Calculated properties

amorphous SiO2 with 4.1 F per nm², etch step (*O)2SiF2 + COF2(g) → (*O)SiF3 + *OCOF (COF2 breaking the Si-O back bond; once the site has reacted with 1 HF), at the Si that starts bonded to F at 1.56, F at 1.57, O at 1.60 and O at 1.60 Å, whose 1.60 Å bond breaks, 1.45 nm² cell by HSE06-D3(BJ)//r²SCAN+rVV10 with a ωB97M-V cluster correction (remark: not checked against measurements; one patch of a glass that a learned potential made; one site of one small amorphous model; the surface is metastable, as it has a lower form) => reactant adsorption energy (negative if bound) -0.36 eV, reaction energy from separated reactants to product -0.54 eV
Si(111) surface with each topmost Si atom bonded to one Br atom, etch step (*Si)3SiBr + H2O(g) → (*Si)3Si(OH) + HBr(g) (H2O replacing Br), 1.15 nm² surface cell by HSE06-D3(BJ)//r²SCAN+rVV10 with a ωB97M-V cluster correction (remark: not checked against measurements) => reactant adsorption energy (negative if bound) -0.14 eV, ΔE_rxn with reactants and products at infinite separation 0.18 eV, energy of the adsorbed products relative to the separated reactants -0.13 eV, E_des of the gaseous product 0.31 eV